Relaxed structures from a DFT study of CF2 adsorbed on bare RuO2(110)

They can include metastable forms and reference structures, such as a clean host or a free molecule. Learned potentials proposed many of the starting structures, and made any amorphous part.

A slab (CF2O72Ru36, net moment 8.6 μB), relaxed in r2SCAN+rVV10 with the first 36 atoms held:
111
Lattice="11.253 0 0 -4.1649 10.4539 0 0 0 26" pbc="T T F"
O 0 0 5
O 8.683 1.742 5
O 6.114 3.484 5
O 3.544 5.227 5
O 0.975 6.969 5
O -1.594 8.711 5
O 2.367 0.725 6.229
Ru 4.341 0.871 6.229
Ru 9.967 0.871 6.229
O 6.316 1.017 6.229
O -0.202 2.467 6.229
Ru 1.772 2.613 6.229
Ru 7.398 2.613 6.229
O 3.747 2.759 6.229
O 8.481 4.21 6.229
Ru -0.797 4.356 6.229
Ru 4.829 4.356 6.229
O 1.177 4.501 6.229
O 5.911 5.952 6.229
Ru 2.26 6.098 6.229
Ru 7.886 6.098 6.229
O -1.392 6.244 6.229
O 3.342 7.694 6.229
Ru -0.31 7.84 6.229
Ru 5.316 7.84 6.229
O 7.29 7.986 6.229
O 0.773 9.436 6.229
Ru -2.879 9.582 6.229
Ru 2.747 9.582 6.229
O 4.721 9.728 6.229
O 0 0 7.457
O 8.683 1.742 7.457
O 6.114 3.484 7.457
O 3.544 5.227 7.457
O 0.975 6.969 7.457
O -1.594 8.711 7.457
O 4.349 0.869 8.099
O 1.777 2.62 8.098
O -0.796 4.366 8.101
O 7.89 6.109 8.103
O 5.315 7.841 8.102
O 2.747 9.58 8.103
Ru 3.062 1.742 9.314
Ru 0.487 3.491 9.321
Ru -2.079 5.234 9.327
Ru 6.6 6.972 9.327
Ru 4.034 8.716 9.329
Ru 1.464 10.452 9.329
Ru 0 0.007 9.408
O 1.975 0.149 9.367
O 6.712 1.597 9.374
Ru 8.685 1.749 9.407
O -0.595 1.895 9.36
O 4.143 3.341 9.387
Ru 6.119 3.488 9.41
O 8.091 3.637 9.361
O 1.572 5.085 9.396
Ru 3.541 5.232 9.423
O 5.52 5.375 9.385
O -0.993 6.828 9.401
Ru 0.983 6.971 9.445
O 2.954 7.119 9.392
O 7.681 8.572 9.381
Ru -1.594 8.715 9.404
O 0.381 8.858 9.393
O 5.113 10.314 9.375
O 1.772 2.599 10.536
O 4.344 0.875 10.564
O -0.81 4.347 10.563
O 7.892 6.107 10.566
O 5.319 7.846 10.57
O 2.75 9.585 10.572
O -0.008 0.036 11.332
O 8.696 1.767 11.335
O 6.155 3.489 11.331
O -1.622 8.749 11.342
O 3.571 5.222 11.386
O 0.998 6.992 11.39
Ru 4.353 0.892 12.416
Ru 1.804 2.629 12.38
Ru -0.757 4.389 12.417
O 1.209 4.479 12.442
Ru 7.909 6.122 12.418
Ru 5.325 7.857 12.42
Ru 2.764 9.602 12.426
O 2.386 0.77 12.634
O 6.318 1.013 12.615
O -0.159 2.521 12.609
O 3.76 2.757 12.617
O 8.526 4.264 12.632
O 5.957 5.988 12.609
O -1.374 6.279 12.569
Ru -0.364 7.922 12.568
O 7.275 7.992 12.624
O 0.781 9.475 12.579
O 4.718 9.732 12.606
Ru 9.977 0.906 12.663
Ru 7.426 2.638 12.666
Ru 4.881 4.359 12.678
Ru 2.306 6.089 12.676
O 3.379 7.73 12.676
Ru -2.91 9.631 12.682
O -0.019 0.044 13.808
O 8.702 1.772 13.794
O 6.158 3.499 13.807
O 3.672 5.196 13.801
O -1.652 8.78 13.759
O 1.046 7.244 14.012
C 1.291 6.086 14.506
F 0.236 5.234 14.685
F 2.007 6.035 15.61

A slab (CF2O72Ru36, net moment 9.9 μB), relaxed in r2SCAN+rVV10 with the first 36 atoms held:
111
Lattice="11.253 0 0 -4.1649 10.4539 0 0 0 26" pbc="T T F"
O 0 0 5
O 8.683 1.742 5
O 6.114 3.484 5
O 3.544 5.227 5
O 0.975 6.969 5
O -1.594 8.711 5
O 2.367 0.725 6.229
Ru 4.341 0.871 6.229
Ru 9.967 0.871 6.229
O 6.316 1.017 6.229
O -0.202 2.467 6.229
Ru 1.772 2.613 6.229
Ru 7.398 2.613 6.229
O 3.747 2.759 6.229
O 8.481 4.21 6.229
Ru -0.797 4.356 6.229
Ru 4.829 4.356 6.229
O 1.177 4.501 6.229
O 5.911 5.952 6.229
Ru 2.26 6.098 6.229
Ru 7.886 6.098 6.229
O -1.392 6.244 6.229
O 3.342 7.694 6.229
Ru -0.31 7.84 6.229
Ru 5.316 7.84 6.229
O 7.29 7.986 6.229
O 0.773 9.436 6.229
Ru -2.879 9.582 6.229
Ru 2.747 9.582 6.229
O 4.721 9.728 6.229
O 0 0 7.457
O 8.683 1.742 7.457
O 6.114 3.484 7.457
O 3.544 5.227 7.457
O 0.975 6.969 7.457
O -1.594 8.711 7.457
O 4.345 0.865 8.1
O 1.775 2.617 8.1
O -0.809 4.366 8.106
O 7.886 6.104 8.117
O 5.319 7.828 8.11
O 2.748 9.572 8.103
Ru 3.06 1.74 9.315
Ru 0.478 3.491 9.324
Ru 4.034 8.706 9.33
Ru 1.462 10.446 9.33
Ru 11.248 0.001 9.403
O 1.97 0.146 9.368
O 6.708 1.59 9.367
Ru 8.681 1.74 9.406
O -0.599 1.89 9.367
O 4.14 3.339 9.386
Ru 6.114 3.48 9.41
O 8.087 3.629 9.378
O 1.565 5.083 9.389
Ru 3.539 5.231 9.413
Ru 9.167 5.228 9.352
O 5.521 5.368 9.399
O -1.004 6.822 9.391
Ru 0.971 6.967 9.429
Ru 6.604 6.964 9.357
O 2.946 7.115 9.391
O 7.679 8.566 9.382
Ru -1.6 8.709 9.395
O 0.376 8.854 9.389
O 5.109 10.306 9.366
O 1.773 2.607 10.534
O 4.346 0.869 10.563
O -0.81 4.342 10.576
O 7.91 6.12 10.625
O 5.315 7.841 10.587
O 2.749 9.579 10.569
O 8.677 1.728 11.333
O 6.136 3.463 11.334
O -1.623 8.726 11.326
O 7.051 10.441 11.325
O 3.559 5.243 11.36
O 0.948 6.966 11.364
Ru 4.35 0.888 12.421
Ru 1.792 2.588 12.382
Ru -0.773 4.283 12.435
Ru 5.298 7.825 12.445
Ru 2.774 9.576 12.424
O -0.171 2.45 12.529
O 1.204 4.442 12.499
Ru 7.861 6.068 12.505
Ru -0.308 7.999 12.545
O 0.808 9.486 12.538
O 2.378 0.739 12.587
O 6.316 0.988 12.612
O 3.744 2.741 12.604
O 8.504 4.216 12.626
Ru 2.268 6.03 12.598
O 5.94 5.958 12.569
O 4.709 9.698 12.648
Ru 9.956 0.866 12.654
Ru 7.413 2.605 12.666
Ru 4.862 4.33 12.664
O 3.312 7.678 12.669
O 7.248 7.958 12.676
Ru -2.93 9.607 12.671
O -1.27 6.243 13.078
O 3.589 5.175 13.746
O -1.61 8.847 13.736
O -0.012 0.037 13.801
O 8.699 1.746 13.792
O 6.141 3.467 13.796
O 0.671 6.761 14.064
C -0.493 6.206 14.273
F -0.416 4.792 14.572
F -1.175 6.688 15.302

A slab (CF2O72Ru36, net moment 3.5 μB), relaxed in rev-vdW-DF2 with the first 36 atoms held:
111
Lattice="11.316 0 0 -4.1882 10.5124 0 0 0 26.1456" pbc="T T F"
O 0 0 5.028
O 8.732 1.752 5.028
O 6.148 3.503 5.028
O 3.564 5.256 5.028
O 0.981 7.008 5.028
O -1.603 8.76 5.028
O 2.38 0.729 6.264
Ru 4.365 0.876 6.264
Ru 10.023 0.876 6.264
O 6.351 1.023 6.264
O -0.203 2.481 6.264
Ru 1.782 2.628 6.264
Ru 7.439 2.628 6.264
O 3.768 2.775 6.264
O 8.528 4.234 6.264
Ru -0.802 4.38 6.264
Ru 4.856 4.38 6.264
O 1.184 4.526 6.264
O 5.944 5.985 6.264
Ru 2.273 6.132 6.264
Ru 7.93 6.132 6.264
O -1.4 6.279 6.264
O 3.361 7.737 6.264
Ru -0.312 7.884 6.264
Ru 5.346 7.884 6.264
O 7.331 8.031 6.264
O 0.777 9.489 6.264
Ru -2.895 9.636 6.264
Ru 2.762 9.636 6.264
O 4.747 9.783 6.264
O 0 0 7.499
O 8.732 1.752 7.499
O 6.148 3.503 7.499
O 3.564 5.256 7.499
O 0.981 7.008 7.499
O -1.603 8.76 7.499
O 4.38 0.888 8.158
O 1.795 2.639 8.157
O -0.784 4.407 8.161
O 7.936 6.148 8.157
O 5.352 7.902 8.158
O 2.771 9.649 8.16
Ru 5.667 0.01 9.379
O 1.988 0.151 9.409
O 6.763 1.624 9.445
Ru 3.084 1.757 9.37
O -0.598 1.909 9.411
O 4.176 3.377 9.449
Ru 0.49 3.527 9.381
O 8.143 3.655 9.411
O 1.591 5.129 9.447
Ru -2.072 5.265 9.381
O 5.553 5.406 9.409
O -0.992 6.88 9.447
Ru 6.64 7.019 9.37
O 2.967 7.162 9.42
O 7.74 8.633 9.449
Ru 4.061 8.772 9.379
O 0.388 8.911 9.42
O 5.154 10.388 9.445
Ru 0.006 0.018 9.451
Ru 8.743 1.767 9.466
Ru 6.163 3.516 9.451
Ru 3.574 5.271 9.454
Ru 0.989 7.021 9.454
Ru -1.594 8.775 9.454
O 4.37 0.87 10.613
O 1.775 2.613 10.581
O -0.832 4.336 10.624
O 7.919 6.12 10.581
O 5.339 7.886 10.613
O 2.766 9.643 10.611
O 0.014 0.069 11.383
O 8.768 1.805 11.399
O 6.207 3.543 11.384
O 3.633 5.315 11.393
O 1.003 7.042 11.395
O -1.574 8.846 11.393
Ru 1.815 2.653 12.449
Ru 7.941 6.172 12.449
Ru 4.395 0.887 12.497
O 1.241 4.517 12.456
O -1.43 6.329 12.456
Ru 5.346 7.915 12.496
Ru 2.783 9.667 12.484
O 6.361 1.03 12.619
O 3.783 2.765 12.577
Ru -0.748 4.459 12.622
Ru 2.299 6.112 12.643
Ru -0.34 7.902 12.643
O 7.317 8.042 12.576
O 4.751 9.794 12.619
O 2.418 0.78 12.671
Ru 10.067 0.916 12.714
O -0.141 2.566 12.744
Ru 7.461 2.683 12.714
O 8.584 4.322 12.744
Ru 4.902 4.388 12.699
O 5.978 6.04 12.671
O 3.358 7.785 12.689
O 0.822 9.505 12.69
Ru -2.906 9.682 12.699
O 3.577 5.234 13.736
O -1.629 8.764 13.735
O 8.754 1.784 13.755
O 6.137 3.491 13.845
O 7.12 10.497 13.845
O 0.723 6.63 13.987
C -0.025 5.526 14.364
F 0.745 4.707 15.147
F -1.07 5.937 15.148

A slab (CF2O72Ru36, net moment 7.4 μB), relaxed in vdW-DF2 with the first 36 atoms held:
111
Lattice="11.6063 0 0 -4.2956 10.7821 0 0 0 26.8164" pbc="T T F"
O 0 0 5.157
O 8.956 1.797 5.157
O 6.306 3.593 5.157
O 3.655 5.391 5.157
O 1.006 7.188 5.157
O -1.644 8.985 5.157
O 2.441 0.748 6.425
Ru 4.477 0.898 6.425
Ru 10.28 0.898 6.425
O 6.514 1.049 6.425
O -0.208 2.545 6.425
Ru 1.828 2.695 6.425
Ru 7.63 2.695 6.425
O 3.865 2.846 6.425
O 8.747 4.342 6.425
Ru -0.822 4.493 6.425
Ru 4.981 4.493 6.425
O 1.214 4.642 6.425
O 6.097 6.139 6.425
Ru 2.331 6.29 6.425
Ru 8.134 6.29 6.425
O -1.436 6.44 6.425
O 3.447 7.936 6.425
Ru -0.32 8.086 6.425
Ru 5.483 8.086 6.425
O 7.519 8.237 6.425
O 0.797 9.732 6.425
Ru -2.969 9.883 6.425
Ru 2.833 9.883 6.425
O 4.869 10.034 6.425
O 0 0 7.691
O 8.956 1.797 7.691
O 6.306 3.593 7.691
O 3.655 5.391 7.691
O 1.006 7.188 7.691
O -1.644 8.985 7.691
O 4.487 0.903 8.369
O 1.837 2.702 8.366
O -0.808 4.514 8.375
O 8.136 6.3 8.366
O 5.485 8.097 8.369
O 2.838 9.891 8.371
Ru 5.808 0.005 9.626
Ru 3.159 1.797 9.615
Ru 0.502 3.613 9.631
Ru -2.129 5.397 9.631
Ru 6.807 7.193 9.615
Ru 4.161 8.991 9.626
Ru 0.002 0.012 9.698
O 2.035 0.154 9.653
O 6.93 1.657 9.684
Ru 8.964 1.808 9.704
O -0.614 1.957 9.661
O 4.279 3.452 9.684
Ru 6.317 3.6 9.699
O 8.351 3.747 9.661
O 1.627 5.253 9.688
Ru 3.664 5.399 9.691
O 5.696 5.541 9.653
O -1.022 7.049 9.688
Ru 1.011 7.196 9.708
O 3.041 7.342 9.669
O 7.93 8.847 9.684
Ru -1.641 8.995 9.691
O 0.396 9.136 9.669
O 5.28 10.645 9.684
O 4.479 0.887 10.896
O 1.819 2.674 10.866
O -0.846 4.458 10.912
O 8.117 6.274 10.866
O 5.472 8.083 10.896
O 2.832 9.881 10.896
O 0.009 0.048 11.676
O 8.981 1.834 11.686
O 6.348 3.62 11.676
O 3.721 5.427 11.672
O 1.018 7.206 11.696
O -1.635 9.059 11.672
Ru 4.496 0.893 12.823
Ru 1.851 2.703 12.777
O 1.278 4.612 12.79
Ru 8.131 6.314 12.777
O -1.488 6.488 12.79
Ru 5.471 8.101 12.823
Ru 2.837 9.89 12.812
O 3.867 2.818 12.93
O 7.492 8.229 12.93
O 2.47 0.785 13.01
Ru 10.295 0.929 13.043
O 6.512 1.032 12.966
Ru 7.655 2.72 13.043
Ru 5.013 4.487 13.043
Ru -0.78 4.555 12.952
Ru 2.367 6.238 12.958
O 6.122 6.179 13.01
O 3.431 7.957 13.016
Ru -0.381 8.101 12.958
O 0.822 9.726 13.016
Ru -2.988 9.911 13.043
O 4.855 10.025 12.966
O -0.16 2.617 13.072
O 8.797 4.414 13.072
O 3.674 5.349 14.111
O -1.691 8.987 14.111
O 8.966 1.811 14.152
O 6.297 3.58 14.172
O 7.301 10.769 14.172
O 0.726 6.776 14.346
C -0.01 5.691 14.734
F 0.752 4.832 15.523
F -1.089 6.079 15.524
